First-principles data

## SnSi11 [P-4m2]
GFN1-xTB (tight binding) results
remark: doubtful: the gap is so narrow that the bands may be inverted
effective mass of electrons: 0.36 m0

## GaPbIO6 [P312]
r2SCAN results
effective mass of electrons: 0.51 m0

## HfZrRh2Sb2 [R3m]
r2SCAN results
effective mass of electrons: 1.54 m0

## KBeN [Cmce]
r2SCAN results
effective mass of electrons: 0.43 m0

## KAlSnO4 [I-4]
LDA results
remark: doubtful: it relaxed to a cell whose proportions differ from the given one's by over 8%
effective mass of electrons: 0.49 m0

## Mg2Zn3STe4 [R3m]
PBEsol results
effective mass of electrons: 0.16 m0

## Na2HgS2 [I4/mmm]
LDA results
remark: doubtful
effective mass of electrons: 0.34 m0

## Sc8S5O7 [C2]
BLYP results
effective mass of electrons: 0.95 m0